DFT results

Task: estimate the r2SCAN+U result for InV7O18 [P1] (remark: the magnetic order is undecided).
Answer: max. atomic moment 1.42 Bohr magnetons, volume magnetization μ0M 0.04 T and energetic preference for ferromagnetism over the lowest-lying alternative ordering 0.0 meV per magnetic atom

Task: estimate the r²SCAN result for Cs7Rb2OTe [Cmcm] (remark: the magnetic order is undecided).
Answer: max. atomic moment 0.03 Bohr magnetons, volume magnetization μ0M 0.01 T and magnitude of the spin polarisation of the Fermi-level density of states 9 %

Q: What does r²SCAN give for V4ZnGa9 [Cmmm]?
A: The max. atomic moment is 1.77 Bohr magnetons, the volume magnetization μ0M is 0.00 T, the magnitude of the spin polarisation of the Fermi-level density of states is 0.00 % and the energetic preference for ferromagnetism over the lowest-lying alternative ordering is -105 meV per magnetic atom.

Q: What does r2SCAN+U+rVV10 give for Cu2(BF4)F3 [P-1]?
A: The max. atomic moment is 0.79 Bohr magnetons, the volume magnetization μ0M is 0.00 T and the energetic preference for ferromagnetism over the lowest-lying alternative ordering is -17 meV per magnetic atom.